Pt4La2GeP3 [No. 115]
functional: DFT (r2SCAN)
nearest neighbours (Pt–P): 2.40 Å
nearest neighbours (Pt–Ge): 2.48 Å
nearest neighbours (La–Pt): 3.25 Å

PrAs2 [P21/c]
functional: DFT (r2SCAN)
nearest neighbours (As–As): 2.47 Å
nearest neighbours (Pr–As): 3.04 Å